DFT results

| Crystal | Space group | System | Functional | Result |
|---|---|---|---|---|
| D019 WIr3 | - | point defect Au_{Ir}, substituted fraction x = 1/18 | DFT-PBEsol | substitution energy 1.78 eV |
| Sr2P2O7 | C2/m | - | SevenNet-0+D3(BJ) (machine-learned potential) | shear modulus (Hill average) 23.00 GPa; Young's modulus (Hill average) 62.87 GPa; Poisson's ratio (Hill average) 0.367; longitudinal speed of sound in a polycrystal 5.541 km/s; transverse speed of sound in a polycrystal 2.542 km/s; elastic Debye temperature 347.3 K |
| Ni6ZnGe | P4/mmm | - | DFT-PBEsol | density 9.295 g/cm³; mean distance to the nearest neighbour 2.482 Å; mean distance from Ge to its 12 nearest neighbours 2.488 Å; mean distance from Zn to its 12 nearest neighbours 2.497 Å |
| In3GaScAlP6 | C2 | - | DFT-r2SCAN | hole mass (harmonic mean over directions) 0.448 m_e; median energy of the optical transitions 4.273 eV; energy of mixing from In3GaAl2P6 and In3GaSc2P6 in the C222 structure 1.798 meV/atom |
| cubic calcium metasilicate perovskite | Pm-3m | point defect S_{O}, substituted fraction x = 1/24 | PBEsol+D3(BJ) | theoretical widest gap near the Fermi level 2.696 eV; theoretical gap between filled and empty levels 2.696 eV |
| Ta3Bi2S6 | P63/mcm | neutral point defect S_{Bi}, 44-atom host supercell | DFT-PBEsol | density of states within about 0.4 eV of the Fermi level 0.330 states/eV per atom |
| ordered In3Se1.5S2.5 | R3m | point defect Pb_{In} (next to 4 S), substituted fraction x = 1/12 | HISS | density of states within about 0.4 eV of the Fermi level 0.236 states/eV per atom |
| HfZr4Nb2N7 | Cm | neutral point defect V_{N} (site 4 of 7), 42-atom host supercell | DFT-PBEsol | density of states within about 0.4 eV of the Fermi level 0.339 states/eV per atom |